r2SCAN meta-GGA predicts that a neutral fluorine interstitial defect in monoclinic hafnium(IV) oxide (P2₁/c) (24-atom cell, chemical potentials of the pure elements) has a formation energy of 0.03 eV.

PET-OMat-S (machine-learned potential) predicts that a neutral hydrogen interstitial defect in rocksalt indium mononitride (Fm3̄m) (32-atom simulation cell, In-rich chemical potentials) has a formation energy of 0.63 eV.

r²SCAN+rVV10 predicts that a neutral O vacancy (site 1 of 2) in HfZrSi2O8 (I-4m2) (36-atom cell, from the pure elements) (remark: doubtful: it includes the strain energy of another functional's geometry) has a formation energy of 6.44 eV.

SevenNet-0 (machine-learned potential) predicts that a neutral O vacancy in ZnO (P42/mnm) (under +3% of biaxial strain in the (001) plane, 32-atom cell, O-rich) has a formation energy of 4.46 eV.

r²SCAN+D3(BJ)-ATM predicts that a neutral oxygen monovacancy (next to 1 Al and 3 Sc) in ScZnAlO₄ (R3m) (biaxially strained by -3% in the (0001) plane (ordered-cell indices), supercell of 28 atoms, chemical potentials of the pure elements) has a formation energy of 7.26 eV.

GGA-PBE gives a neutral germanium-on-silicon antisite in Si₂CGe (P4̄m2) (biaxially strained by -1% in the (001) plane (ordered-cell indices), supercell of 32 atoms, chemical potentials of the pure elements) a formation energy of 0.56 eV.

r²SCAN+D3(BJ) predicts that a neutral selenium monovacancy (site 2 of 3) in Mo₄S₃Se₃Te₂ (Pm) (24-atom cell, chemical potentials of the pure elements) has a formation energy of 3.21 eV.

PET-MAD-S 1.6 (machine-learned potential) predicts that a neutral silicon-on-platinum antisite in HfPtSi₂ (Pmn2₁) (32-atom cell, chemical potentials of the pure elements) has a formation energy of 2.69 eV.

GGA-PBEsol predicts that a neutral germanium monovacancy (site 1 of 2) in ScGe₂NbO₈ (I4̄) (24-atom cell, chemical potentials of the pure elements) has a formation energy of 10.57 eV.

GGA-PBEsol gives a neutral Ir vacancy in C15 ScIr2 (Fd-3m) (24-atom cell, Ir-rich) a formation energy of 2.10 eV.

PET-OMat-S (machine-learned potential) gives a neutral manganese-on-selenium antisite in manganese monoselenide (R3̄m) (28-atom simulation cell, Se-rich chemical potentials) a formation energy of 4.24 eV.

MACE-MPA-0+D3(BJ) (machine-learned potential) predicts that a neutral tin monovacancy (next to 6 I) in Sn₂BrI₃ (P3m1) (24-atom cell, chemical potentials of the pure elements) has a formation energy of 2.01 eV.